Computed values

We ran GGA-PBEsol on Rh2MnSe6 (C2/m) and found that its density is 7.403 g/cm³, its mean distance to the nearest neighbour is 2.421 Å, its lattice constant a is 18.37 Å, its lattice constant b is 3.637 Å, its lattice constant c is 4.934 Å and its β of the conventional cell is 90.54 °.

When InGa3S4 (R3m) is calculated with HSE06+D3(BJ), the theoretical band gap is 2.19 eV.